Calculated properties

[LAK] Sn2GeSi in P3m1, neutral Si vacancy (next to 1 Ge and 3 Sn), 32-atom cell: density of states within about 0.4 eV of the Fermi level = 0.182 states/eV per atom
[DFT (LDA)] Pt2Pd2Br7Cl, two-dimensional crystal: theoretical band gap = 1.2 eV